formula; theory; remark; valence offset (film less substrate) [eV]; conduction offset (film less substrate) [eV]
tetragonal NdOCl(001)/tetragonal CdZnTe2(001) [zincblende (100)] stack; r2SCAN+rVV10 with HSE06 band edges; 4f levels left out; -3.06; 1.35
cubic AlAs(110)/cubic SiGe(110) stack, coincidence cell 2; r2SCAN+rVV10 with dielectric-dependent hybrid r2SCAN band edges; this method missed its lab check; -1.00; 0.23
monoclinic Li3TaO4(001)/monoclinic Ga2O3(100) stack; r2SCAN+rVV10 with HSE06 band edges; -; -0.03; 1.95
monoclinic ScNbO4(010)/hexagonal BaNiO3(11-20) stack; r2SCAN+rVV10 with HSE06 band edges; -; 0.35; 2.29